First-principles data

At the HSE06 (relaxed in HSE06) level, F on O's site in amorphous In-Ga-Zn oxide (In:Ga:Zn = 1:1:2) (at an O site originally bonded to Zn at 1.92 Å, Zn at 1.95 Å, In at 2.11 Å) (remark: a learned potential made the glass; not checked against measurements; one site in one model) shows a Fermi level, counted upwards from the conduction band minimum, at which the ion takes two electrons and parts into a neutral O vacancy and a distant ion (charge +1) of 0.12 eV.
At the HISS level, F on O's site in amorphous In-Ga-Zn oxide (In:Ga:Zn = 4:2:3) (at an O site originally bonded to In at 2.07 Å, In at 2.10 Å, In at 2.17 Å) (remark: a learned potential made the glass; not checked against measurements; one site in one model) shows a Fermi level, counted upwards from the conduction band minimum, at which the ion takes two electrons and parts into a neutral O vacancy and a distant ion (charge +1) of 0.40 eV.
At the DFT-HSE06 level, a substitutional fluorine impurity (F_O) in an amorphous oxide of Ga and Zn in the atomic ratio 2:1 (averaged over sites) (remark: a learned potential made the glass; not checked against measurements) shows a Fermi level, counted upwards from the conduction band minimum, at which the ion takes two electrons and parts into a neutral O vacancy and a distant ion (charge +1) of 0.12 eV.
According to DFT-HSE06, a substitutional fluorine impurity (F_O) in an amorphous oxide of In and Ga in the atomic ratio 3:1 (mean across 3 sites, local environment of the replaced O: 1 × In + 2 × Ga) (remark: a learned potential made the glass; not checked against measurements; the sites that gave a value needn't be typical; some of the neutral vacancies are shallow in r2SCAN, and may ionise in a larger cell) has a Fermi level, counted upwards from the conduction band minimum, at which the ion takes two electrons and parts into a neutral O vacancy and a distant ion (charge +1) of 0.82 eV.
According to DFT-HSE06, a substitutional fluorine impurity (F_O) in an amorphous oxide of Ga and Zn in the atomic ratio 1:1 (original O-site coordination: 1 Ga + 3 Zn at 1.83, 1.97, 2.07 and 2.31 Å, respectively) (remark: a learned potential made the glass; not checked against measurements; one site in one model) has a Fermi level, counted upwards from the conduction band minimum, at which the ion takes two electrons and parts into a neutral O vacancy and a distant ion (charge +1) of -0.05 eV.
According to HISS, F on O's site in amorphous InGaZnO4 (at an O site originally bonded to Ga at 1.82 Å, In at 2.10 Å, In at 2.11 Å) (remark: a learned potential made the glass; not checked against measurements; one site in one model) has a Fermi level, counted upwards from the conduction band minimum, at which the ion takes two electrons and parts into a neutral O vacancy and a distant ion (charge +1) of 0.22 eV.
According to DFT-HSE06, one Cl atom replacing one O atom in amorphous In-Ga-Zn oxide (In:Ga:Zn atomic ratio 3:1:1) (averaged over sites) (remark: a learned potential made the glass; not checked against measurements; some of the neutral vacancies are shallow in r2SCAN, and may ionise in a larger cell) has a Fermi level, counted upwards from the conduction band minimum, at which the ion takes two electrons and parts into a neutral O vacancy and a distant ion (charge +1) of 0.80 eV.
According to HISS, a substitutional fluorine impurity (F_O) in an amorphous oxide of In and Zn in the atomic ratio 1:3 (O site, d(O–Zn) = 1.98, 2.03, 2.04 Å and d(O–In) = 2.06 Å in the defect-free cell) (remark: a learned potential made the glass; not checked against measurements; one site in one model) has a Fermi level, counted upwards from the conduction band minimum, at which the ion takes two electrons and parts into a neutral O vacancy and a distant ion (charge +1) of 0.62 eV.
At the DFT-HSE06 level, one F atom replacing one O atom in amorphous In-Ga-Zn oxide (In:Ga:Zn atomic ratio 2:3:1) (on a host O site, original nearest neighbours Ga (1.84 Å), Ga (1.85 Å) and In (2.16 Å)) (remark: a learned potential made the glass; not checked against measurements; one site in one model) shows a Fermi level, counted upwards from the conduction band minimum, at which the ion takes two electrons and parts into a neutral O vacancy and a distant ion (charge +1) of 0.43 eV.
According to HISS, a substitutional fluorine impurity (F_O) in an amorphous oxide of In and Zn in the atomic ratio 1:2 (O site originally coordinated by four Zn atoms at 1.88, 1.92, 1.94 and 2.12 Å) (remark: a learned potential made the glass; not checked against measurements; one site in one model) has a Fermi level, counted upwards from the conduction band minimum, at which the ion takes two electrons and parts into a neutral O vacancy and a distant ion (charge +1) of 0.42 eV.
At the DFT-HSE06 level, Cl on O's site in amorphous In-Ga oxide (In:Ga = 1:2) (at an O site originally bonded to Ga at 1.84 Å, Ga at 1.88 Å, In at 2.17 Å) (remark: a learned potential made the glass; not checked against measurements; one site in one model; may include the glass's own relaxation) shows a Fermi level, counted upwards from the conduction band minimum, at which the ion takes two electrons and parts into a neutral O vacancy and a distant ion (charge +1) of 0.61 eV.
At the HISS level, one F atom replacing one O atom in amorphous In-Ga-Zn oxide (In:Ga:Zn atomic ratio 10:1:1) (O site, d(In–O) = 2.07, 2.10, 2.16 Å in the defect-free cell) (remark: a learned potential made the glass; not checked against measurements; one site in one model) shows a Fermi level, counted upwards from the conduction band minimum, at which the ion takes two electrons and parts into a neutral O vacancy and a distant ion (charge +1) of 0.71 eV.
According to HSE06 (relaxed in HSE06), one Cl atom replacing one O atom in amorphous In-Ga-Zn oxide (In:Ga:Zn atomic ratio 1:3:6) (on a host O site, original nearest neighbours Ga (1.82 Å), Ga (1.83 Å) and Zn (1.98 Å)) (remark: a learned potential made the glass; not checked against measurements; one site in one model; includes a lasting rearrangement of the glass) has a Fermi level, counted upwards from the conduction band minimum, at which the ion takes two electrons and parts into a neutral O vacancy and a distant ion (charge +1) of -0.09 eV.
According to HISS, one Cl atom replacing one O atom in amorphous In-Ga-Zn oxide (In:Ga:Zn atomic ratio 5:1:3) (O site originally coordinated by Zn (1.99 Å) and two In (2.05 and 2.09 Å)) (remark: a learned potential made the glass; not checked against measurements; one site in one model; includes a lasting rearrangement of the glass) has a Fermi level, counted upwards from the conduction band minimum, at which the ion takes two electrons and parts into a neutral O vacancy and a distant ion (charge +1) of 0.60 eV.
At the HSE06 (relaxed in HSE06) level, one Cl atom replacing one O atom in amorphous In-Ga-Zn oxide (In:Ga:Zn atomic ratio 3:2:1) (O site originally coordinated by Zn (2.01 Å) and two In (2.04 and 2.10 Å)) (remark: a learned potential made the glass; not checked against measurements; one site in one model) shows a Fermi level, counted upwards from the conduction band minimum, at which the ion takes two electrons and parts into a neutral O vacancy and a distant ion (charge +1) of 0.46 eV.
According to DD-PBE0, F on O's site in amorphous Ga2O3 (at an O site originally bonded to Ga at 1.90 Å, Ga at 1.90 Å, Ga at 1.98 Å) (remark: a learned potential made the glass; not checked against measurements; one site in one model) has a Fermi level, counted upwards from the conduction band minimum, at which the ion takes two electrons and parts into a neutral O vacancy and a distant ion (charge +1) of -0.46 eV.
According to DFT-r2SCAN, a substitutional chlorine impurity (Cl_O) in an amorphous oxide of Ga and Zn in the atomic ratio 1:5 (original O-site coordination: 1 Ga + 3 Zn at 1.84, 1.96, 2.06 and 2.15 Å, respectively) (remark: a learned potential made the glass; not checked against measurements; one site in one model) has a Fermi level, counted upwards from the conduction band minimum, at which the ion takes two electrons and parts into a neutral O vacancy and a distant ion (charge +1) of 0.07 eV.
According to HSE06 (relaxed in HSE06), a substitutional fluorine impurity (F_O) in an amorphous oxide of Ga and Zn in the atomic ratio 1:2 (O site originally coordinated by four Zn atoms at 1.90, 1.92, 1.95 and 2.04 Å) (remark: a learned potential made the glass; not checked against measurements; one site in one model) has a Fermi level, counted upwards from the conduction band minimum, at which the ion takes two electrons and parts into a neutral O vacancy and a distant ion (charge +1) of 0.12 eV.
At the DD-PBE0 level, a substitutional fluorine impurity (F_O) in an amorphous oxide of In and Ga in the atomic ratio 1:5 (O site, d(Ga–O) = 1.85, 1.85, 1.89 Å in the defect-free cell) (remark: a learned potential made the glass; not checked against measurements; one site in one model; includes a lasting rearrangement of the glass) shows a Fermi level, counted upwards from the conduction band minimum, at which the ion takes two electrons and parts into a neutral O vacancy and a distant ion (charge +1) of -0.20 eV.
At the DFT-r2SCAN level, F on O's site in amorphous In-Ga-Zn oxide (In:Ga:Zn = 5:1:6) (at an O site originally bonded to Zn at 2.02 Å, Zn at 2.03 Å, In at 2.17 Å, In at 2.19 Å) (remark: a learned potential made the glass; not checked against measurements; one site in one model) shows a Fermi level, counted upwards from the conduction band minimum, at which the ion takes two electrons and parts into a neutral O vacancy and a distant ion (charge +1) of 1.01 eV.
According to DFT-HSE06, a substitutional fluorine impurity (F_O) in an amorphous oxide of In and Zn in the atomic ratio 1:5 (4-fold O site, pre-defect distances 2.00/2.11 Å to Zn and 2.15/2.21 Å to In) (remark: a learned potential made the glass; not checked against measurements; one site in one model) has a Fermi level, counted upwards from the conduction band minimum, at which the ion takes two electrons and parts into a neutral O vacancy and a distant ion (charge +1) of 0.68 eV.
According to DFT-r2SCAN, Cl on O's site in amorphous In-Ga-Zn oxide (In:Ga:Zn = 1:3:2) (at an O site originally bonded to Ga at 1.89 Å, Zn at 1.99 Å, Zn at 1.99 Å, Zn at 2.00 Å) (remark: a learned potential made the glass; not checked against measurements; one site in one model; may include the glass's own relaxation; includes a lasting rearrangement of the glass) has a Fermi level, counted upwards from the conduction band minimum, at which the ion takes two electrons and parts into a neutral O vacancy and a distant ion (charge +1) of 0.57 eV.
At the HSE06 (relaxed in HSE06) level, a substitutional chlorine impurity (Cl_O) in an amorphous oxide of In and Zn in the atomic ratio 5:1 (O site, d(In–O) = 2.04, 2.07, 2.11 Å in the defect-free cell) (remark: a learned potential made the glass; not checked against measurements; one site in one model; it settled at another place or with other bonds) shows a Fermi level, counted upwards from the conduction band minimum, at which the ion takes two electrons and parts into a neutral O vacancy and a distant ion (charge +1) of 1.01 eV.
According to DFT-HSE06, one Cl atom replacing one O atom in amorphous In-Ga-Zn oxide (In:Ga:Zn atomic ratio 1:2:1) (O site with Ga–O = 1.85 Å, Zn–O = 1.94 Å and In–O = 2.27 Å before defect formation) (remark: a learned potential made the glass; not checked against measurements; one site in one model) has a Fermi level, counted upwards from the conduction band minimum, at which the ion takes two electrons and parts into a neutral O vacancy and a distant ion (charge +1) of 0.24 eV.
According to DFT-HSE06, Cl on O's site in amorphous In-Ga-Zn oxide (In:Ga:Zn = 1:1:4) (at an O site originally bonded to Ga at 1.84 Å, Zn at 1.99 Å, In at 2.18 Å, Zn at 2.25 Å) (remark: a learned potential made the glass; not checked against measurements; one site in one model) has a Fermi level, counted upwards from the conduction band minimum, at which the ion takes two electrons and parts into a neutral O vacancy and a distant ion (charge +1) of 0.16 eV.